DFT results

At the r2SCAN level, Nb7Ta5 [Cmmm, No. 65] shows a volume-normalised absorption cross-section of a small spherical particle in water over 400–700 nm of 15 μm²/μm³ and a volume-normalised absorption cross-section of a small spherical particle in water over 700–1350 nm of 4.3 μm²/μm³.
According to r2SCAN, Ir2NbSrTi [I-4m2, No. 119] has a volume-normalised absorption cross-section of a small spherical particle in water over 400–700 nm of 14 μm²/μm³ and a volume-normalised absorption cross-section of a small spherical particle in water over 700–1350 nm of 7.1 μm²/μm³.
According to r2SCAN, BLa2Li2Rh4 [I4/mmm, No. 139] has a volume-normalised absorption cross-section of a small spherical particle in water over 400–700 nm of 12 μm²/μm³ and a volume-normalised absorption cross-section of a small spherical particle in water over 700–1350 nm of 5.3 μm²/μm³.
At the r2SCAN level, Heusler Ag2InSm shows a volume-normalised absorption cross-section of a small spherical particle in water over 400–700 nm of 18 μm²/μm³ and a volume-normalised absorption cross-section of a small spherical particle in water over 700–1350 nm of 6.5 μm²/μm³.